{"compound": "hafnium zirconate", "space_group": "#2", "system": "substitutional Cu impurity at the Hf site (CuHf), an ordered alloy", "method": "HSE", "remark": "this charge state isn't settled", "distance between Cu and its nearest neighbor O in the +3 charge state [Å]": 1.80, "Cu off-site displacement, q = +3 [Å]": 0.65}